First-principles data

## Sc2Sn (P6_3/mmc)
HSE12+SOC results
density of states within about 0.2 eV of the Fermi level: 0.965 states/eV per atom

## CdTiTeO6 (P312)
r2SCAN+rVV10 results
formation energy: -2.0 eV per atom

## Ba2Ga3Si (P6/mmm), -3% biaxial strain in the (11-20) plane
PBEsol results
volume: 26 Å³ per atom

## Pd3In (Pm-3m)
r2SCAN results
lowest optical phonon at the zone centre (negative if imaginary): 119.0 cm⁻¹

## Fe2Si (P-3m1), +1% biaxial strain in the (0001) plane, other dimensions held
PBEsol results
computed band gap: 0.0 eV

## Co2ZrGe2 (I4/mmm), +1.6% (110) biaxial strain, out-of-plane dimension fixed
r2SCAN results
mean distance to the nearest neighbour: 2.437 Å
shortest distance from Zr to its first shell of neighbours: 2.957 Å
longest distance from Zr to its first shell of neighbours: 3.176 Å

## ordered Mg0.4Hg0.6S0.2Te0.8 (R3m)
PET-OMat-S (machine-learned potential) results
volume: 34 Å³ per atom

## ordered Ba0.5Sr0.5AgGe3 (Amm2)
PET-OMAD-S (machine-learned potential) results
shear modulus (Hill average): 25.63 GPa
Young's modulus (Hill average): 67.61 GPa
highest zone-centre vibration of the computed cell: 211.6 cm⁻¹
energy of mixing from SrAgGe3 and BaAgGe3 in the I4mm structure: -0.161 meV/atom
Poisson's ratio (Hill average): 0.319
longitudinal speed of sound in a polycrystal: 3.810 km/s

## ordered Mg0.4Zn0.6S0.8Se0.2 (I-4m2)
r2SCAN+D4 results
electron effective mass: 0.22 electron masses

## Tl3BiS4 (I4/mmm)
r2SCAN results
density: 7.729 g/cm³
mean distance to the nearest neighbour: 2.872 Å
lattice constant a: 5.804 Å
lattice constant c: 12.12 Å
mean distance from the S site to its 6 nearest neighbours: 2.947 Å

## Ti3NbPdPt (I4/mmm)
PET-OMAD-S (machine-learned potential) results
volume: 16 Å³ per atom

## ScCu2Al (Fm-3m)
r2SCAN+SOC results
computed band gap: 0.0 eV

## Ba3Cu2O5 (Immm)
PBEsol results
elastic Debye temperature: 355.2 K

## YPdAu4 (F-43m)
PET-MAD-S 1.6 (machine-learned potential) results
formation energy: -0.5 eV per atom

## D022 NbPd3 (I4/mmm), +1.8% shear strain between [110] and [001]
PET-MAD-S 1.6 (machine-learned potential) results
energy relative to the unstrained cell: 1.570 meV/atom
shear stress: 1.850 GPa

## NbPt (Amm2)
MACE-MPA-0 (machine-learned potential) results
lowest optical phonon at the zone centre (negative if imaginary): 76.51 cm⁻¹